Calculated properties

At the r²SCAN level, the (1 1 0) face of Sc₆Ga₂O in Fm3̄m, cubic (terminated by half a plane of Sc over Sc₂Ga₂O) shows a direction-averaged surface stress (tensile positive) of 1.6 N/m. According to r2SCAN with HSE06 band edges, La substituting for Sr (La_Sr) in strontium gallate in P2₁/c, monoclinic (on the 4e position, fractional coordinates 0.2, 0.15, 0.2) has a donor level (+/0) above Ev of 4.49 eV and a donor level (+/0) below Ec of 0.04 eV. According to r²SCAN, the (1 1 0) face of Zn₂Sn₂AsP₃ in C2, monoclinic (terminated by half a plane of Zn over As and, on the other side, terminated by half a plane of Zn over P) has an average surface energy of the two slab faces of 0.89 J/m2 and a half the trace of the mean surface stress tensor (tensile positive) of 0.7 N/m. At the HSE06 level, the (1 1 1) face of caesium hexachlorogermanate in Fm3̄m, cubic (terminated by Cs over 3 Cl, from the bulk band edges) shows a conduction band minimum below the vacuum level of 3.95 eV. According to HSE06, interstitial Tm (Tmᵢ) in thulium oxide iodide in P4/nmm, tetragonal (remark: 4f levels left out) has a triple donor level (3+/2+) above Ev of 1.60 eV, a triple donor level (3+/2+) below Ec of 2.68 eV, a double donor level (2+/+) above Ev of 2.97 eV, a double donor level (2+/+) below Ec of 1.31 eV, a donor level (+/0) above Ev of 3.39 eV and a donor level (+/0) below Ec of 0.88 eV. At the HSE06 level, the (001) surface of SrAu2SiSe4 in I222 (ending in 2 Se over SrAu2Si, from the bulk band edges) shows an IP of 5.61 eV. According to HSE06, a random alloy of Ni0.25Co0.75TiO3 in R-3 has a calculated band gap Eg of 3.64 eV. According to r2SCAN+rVV10 with HSE06 band edges, Ce on In's site in In4As3P in P-43m (in the growth that favours it most) has a ΔHf (EF = E_VBM + Eg/2) of 2.11 eV. According to HSE06, the (10-1) surface of La2NiRuO6 in P21/c (ending in 2 O over O, from the bulk band edges) has an IP of 5.13 eV. According to r2SCAN+rVV10, Sb2S in P-3m1 has a NN Sb–S separation of 2.72 angstrom and a nearest-neighbour spacing d(Sb–Sb) of 2.86 angstrom. According to r2SCAN+rVV10, a self-trapped electron in Ca5Sn2As6 in Pbam (remark: no self-trapped carrier was found) has an energy gain upon self-trapping of 0.00 eV. At the r²SCAN level, a neutral Sn monovacancy (V_Sn) in ZrIrSn in P6̄2c, hexagonal (Sn-rich) shows an unrelaxed formation energy E_f of 3.24 eV and a net magnetic moment change Δμ of 0.0 μB. At the r²SCAN level, the (110) surface of Cu2In2O5 in Pna21 (ending in O over Cu, InO (out of In2O) and InO3, from the bulk band edges) shows an IP of 5.35 eV. According to r²SCAN, the (100) surface of Li2RhAl in F-43m (ending in half a plane of LiAl over LiRh) has a Δz of surface Al (positive away from the slab center) of -0.35 angstrom and a Δz of surface Li (positive away from the slab center) of 0.20 angstrom. At the r2SCAN+rVV10 with HSE06 band edges level, antisite Sn on the Te sublattice (Sn_Te) in tin monotelluride in Pnma, orthorhombic (growth conditions giving the lowest defect formation energy) shows a ΔHf (EF = E_VBM + Eg/2) of 1.25 eV. According to PBE0, a complex of C substituting for Si and an O interstitial (C_Si–Oᵢ) in β-trisilicon tetranitride (remark: C_Si–O_i(0) can rearrange into a lower defect; C_Si–O_i can rearrange into a lower defect) has an Eb for (C_Si-Oᵢ)⁰ from C_Si⁰ + Oᵢ⁰ (> 0 is attractive) of 1.55 eV. According to r²SCAN, the (1 0 1) face of FeGa₄Al in I4/mcm, tetragonal (terminated by half a plane of Ga₂Al over Ga, Fe, Ga, Ga₂Al and Ga) has a vacuum work function of 4.37 eV. According to r²SCAN, a neutral O vacancy in La2SiO5 in C2/c (site 8f at 0.21 0.13 0.66, O-rich) has an unrelaxed formation energy E_f of 6.38 eV and a net magnetic moment change Δμ of 0.0 μB. At the r²SCAN level, the (0 1 0) face of Y₃Pd in Pnma, orthorhombic (terminated by Y over YPd) shows a surface formation energy of 1.10 J/m2. According to r2SCAN with HSE06 band edges, Ge vacancy in Bi4Ge3O12 in I-43d has a transition level (4+/3+) above Ev of 0.13 eV, a transition level (4+/3+) below Ec of 4.83 eV, a transition level (3+/+) above Ev of 1.39 eV, a transition level (3+/+) below Ec of 3.57 eV, a donor level (+/0) above Ev of 1.52 eV and a donor level (+/0) below Ec of 3.43 eV. According to r2SCAN with HSE06 band edges, Mg on Cu's site in CuIn2PS2 in I-4m2 has a donor level (+/0) above Ev of 0.97 eV and a donor level (+/0) below Ec of 0.01 eV. According to r2SCAN with HSE06 band edges, a P monovacancy (V_P) in NdPS in Pnma, orthorhombic (remark: 4f levels left out) has a double donor level (2+/+) above Ev of 0.12 eV, a double donor level (2+/+) below Ec of 0.64 eV, a donor level (+/0) above Ev of 0.13 eV, a donor level (+/0) below Ec of 0.64 eV, an acceptor level (0/-) above Ev of 0.39 eV and an acceptor level (0/-) below Ec of 0.37 eV. At the r2SCAN+rVV10 level, the (110) surface of Ba2TeSe5 in Cm (ending in Se over BaSe2, from the bulk band edges) shows an IP of 4.90 eV. According to r2SCAN+rVV10, a self-trapped hole in Zn(NH₃)CO₃ in Pna2₁, orthorhombic has an energy gain upon self-trapping of 0.72 eV, an energy level above the valence band maximum of 1.88 eV, a structural distortion energy ΔE_dist of 1.16 eV and a hopping barrier of 0.32 eV.